Calculated properties

Mg2GeO4 in Imma, +2% uniaxial strain along [001], other dimensions held | GAM | computed band gap: 2.95 eV; vs experimental value: Mg2GeO4 (spinel, Fd-3m): optical gap = 5.1 eV (film, spectroscopic ellipsometry)
trigonal SnGe in P-3m1, No. 164 | GFN1-xTB (tight binding) | volume: 28.5 Å³/atom
monoclinic BeCd3Te3S in Cm, No. 8 | B1WC | computed band gap: 1.80 eV
trigonal ZrTiVS6 in P3m1, No. 156, lattice fixed to that of ZrTiSnS6 | MGGAC | net moment: 0.11 μB/atom
paramontroseite vanadium dioxide | HISS (remark: doubtful) | computed band gap: 2.35 eV; vs experimental value: VO2 (phase not stated): band gap = 0.67 eV (semiconducting state, below transition)
triclinic Bi7SbO12 in P1, No. 1 | r2SCAN | energy of formation: -1.30 eV/atom
tetragonal YZrIr2Al in I-4m2, No. 119, -2.4% [001] uniaxial strain | r2SCAN+SOC (remark: doubtful) | energy relative to the unstrained cell: 4.903 meV/atom
cubic V6AgNi in Pm-3, No. 200 | LDA | computed band gap: 0.00 eV